| crystal | system | functional | remark | result |
|---|---|---|---|---|
| the aqueous half-reaction [SbOCl2(OH)3]²⁻ + 2 H⁺ + 2 e⁻ ⇌ [SbCl2(OH)3]²⁻ + H2O | - | ωB97M-V/C-PCM//B3LYP-D4 with no outer waters | the same calculation in ωB97M-V/SMD missed its lab check | E° vs SHE 1.09 V |
| atomic O adsorbed on Al-terminated θ-CuAl2(001) precovered with 10.9 O per nm² | A = 1.46 nm² | rev-vdW-DF2 | the surface itself rearranges; the layer rearranges into a higher form than its reference, and a lower one may exist; the layer has a lower arrangement that the search missed; may include a further rebuilding of the surface | closest O(ads)–Al(surf) contact 1.81 angstrom |